Calculated properties

- bare Cu(111), reaction CHO2* → H* + CO2 at a full inhibitor layer of HCOOH (bound by HCOOH → CHO2* + ½ H2; 6.7 per nm²), 1.48 nm² cell: r2SCAN+rVV10 (remark: this method missed its lab check on layers' densities and losses; a higher saddle may lie on the way; other bonds change too) activation energy (E_act) 0.96 eV
- Te-doped monoclinic ZrO2 (P21/c) with 3.12% of cation sites substituted, stress-free, one quasi-random Zr31TeO64 cell: DFT (r2SCAN) (remark: not checked against measurements) tr(ε_∞)/3 4.91
- dimer-reconstructed Si(100)-(2×1) surface with each dimer atom capped by one H, etch step (*Si)SiCl3 + HCl(g) → *SiH + SiCl4(g) (HCl breaking the last Si-Si back bond; once the site has reacted with 2 HCl), 1.18 nm² cell: r2SCAN+rVV10 (remark: this method missed its lab check on barriers; a lower path may exist; includes a rearrangement after desorption; other bonds change too) maximum energy climb along the path through desorption, from any state to a later one 2.22 eV
- bare (100) face of MgO, intact adsorbed Hf(NMe2)4, coverage 0.71 per nm²: r2SCAN on r2SCAN+rVV10 geometries vacuum level (VL) shift due to the adsorbate, referenced to the adsorbate-free surface -0.01 eV